With PET-OMat-S (machine-learned potential), we obtain for PdAu4Cu3Sn4 intermetallic (C2/m) (at 6 gigapascals) a volume of 17.9 Å³/atom.
Calculations on ZrTi3O8 (Cmmm) (-2.4% biaxial strain in the (010) plane, other dimensions held) with DFT (PBE) (remark: doubtful) yield an electron effective mass of 0.97 m_e.
With MACE-MPA-0 (machine-learned potential), we obtain for indium gallium aluminum antimonide (In3GaAl2Sb6) (P-4m2) (+2% isotropic strain within the (001) plane) a lowest optical phonon at the zone centre (negative if imaginary) of 35.38 cm⁻¹.
With DFT-LDA, we obtain for ordered Mg0.5Zn0.5O (Pm) (-0.75% isotropic strain within the (001) plane) a hole mass (harmonic mean over directions) of 1.043 m_e.
Calculations on WMo3S8 (Pmm2) (-2% biaxial strain in the (010) plane) with PBE+D3(BJ) yield a lattice constant a of 3.086 Å, a lattice constant b of 12.17 Å, a lattice constant c of 5.347 Å, a density of 6.022 g/cm³, a mean distance to the nearest neighbour of 2.388 Å and a shortest distance from Mo to its first shell of neighbours of 2.386 Å.
With DFT (PBEsol), we obtain for ZnSnH6 (Imma) (remark: doubtful: it includes the strain energy of another functional's geometry) a formation energy of 0.23 eV/atom.
With DFT (PBE), we obtain for Pb2TiNbO6 (P4/mmm) a magnetic moment of 0.00 μB/atom.
With r2SCAN meta-GGA, we obtain for a 2D sheet of tantalum telluride (TaTe2) (in-plane ε_xx = ε_yy = +1.5%) (remark: without LO-TO splitting) a highest zone-center phonon of 200 cm-1.
With PBE0@PBE, we obtain for ordered AlP0.5As0.5 (R3m) (at 3 gigapascals) a calculated smallest direct gap of 3.607 eV.
Calculations on Y2GeSiO7 (Cm) (uniaxially strained by -1.5% along [001]) with DFT (PBE) (remark: doubtful) yield a hole mass (harmonic mean over directions) of 2.748 m_e.
Calculations on ordered Sc0.8In0.2N (R-3m) (+1.5% isotropic strain within the (0001) plane) with DFT (PBEsol) yield an energy relative to the unstrained cell of 7.128 meV/atom and a mean in-plane stress, positive in tension of 6.740 GPa.
With revTPSS, we obtain for MnSbO3 (R3m) (-2% biaxial strain in the (0001) plane) a largest spin moment on one atom of 3.643 μB.